Calculated properties

| Formula | Space group | Functional | Remark | Top optical phonon [cm⁻¹] |
|---|---|---|---|---|
| Ni3Sn2In | Cmcm | PET-OMat-S (machine-learned potential) | without LO-TO splitting | 251 |
| Al3In2N5 | Immm | DFT-r2SCAN | without LO-TO splitting | 748 |
| SnHgS2 | P-3m1 | DFT-PBEsol | without LO-TO splitting | 340 |
| HfZrNi4 | P-3m1 | DFT-PBEsol | without LO-TO splitting | 342 |
| AlB2-type MgB2 | P6/mmm | DFT (LDA) | without LO-TO splitting | 701 |
| Mg4La4BiP3O2 | Amm2 | MACE-MPA-0 (machine-learned potential) | without LO-TO splitting | 352 |
| Pb3GeO | Pm-3m | MACE-MPA-0 (machine-learned potential) | without LO-TO splitting | 97 |
| Sc3HfCo4 | Pmmm | MACE-MPA-0 (machine-learned potential) | without LO-TO splitting | 242 |
| LaHgGa2Al4 | P4/mmm | DFT-PBEsol | without LO-TO splitting | 309 |
| HfSnS2Se2 | P-3m1 | PET-OMat-S+D3(BJ) (machine-learned potential) | without LO-TO splitting | 335 |
| CsAgCdS2 | I-4m2 | SevenNet-0 (machine-learned potential) | without LO-TO splitting | 227 |
| Ni2CuIn2 | P3m1 | DFT-PBEsol | without LO-TO splitting | 258 |
| GdY3Ti4O12 | Pm | SevenNet-0 (machine-learned potential) | not the ground state; without LO-TO splitting | 528 |
| Ta7Co | Im-3m | DFT-PBEsol | without LO-TO splitting | 194 |
| TaCuSi | P6_3/mmc | SevenNet-0 (machine-learned potential) | without LO-TO splitting | 403 |
| ScPO4 | Cmcm | DFT-PBEsol | without LO-TO splitting | 1135 |